Computed values

Formula	Space group	Functional	Result
Ti3S2Se4	P-3m1, #164	rev-vdW-DF2	electronic DOS in a window of about ±0.2 eV centered on the Fermi energy 0.301 states/eV per atom; GH 27.25 GPa; polycrystalline Young's modulus (Hill) 66.77 GPa; elastic tensor component C11 123.8 GPa; elastic tensor component C12 27.61 GPa; elastic tensor component C13 15.82 GPa
V4CN	C2/m, #12	GGA-PBEsol	electronic DOS in a window of about ±0.2 eV centered on the Fermi energy 0.543 states/eV per atom; GH 139.5 GPa; polycrystalline Young's modulus (Hill) 351.7 GPa; direction-averaged ωp 4.026 eV; ⟨ρλ⟩ (orientational average) 11.39 10⁻¹⁶ Ω m²; Voigt-Reuss-Hill Poisson ratio ν_VRH 0.261